Computed values

crystal; symmetry; case; functional; V/N [Å³ per atom]
ZnPd3Y2Si4; P-4m2; +2% biaxial strain parallel to (001); OFR2; 17.1
CdIn4S3; P2/c; -; r2SCAN; 24.0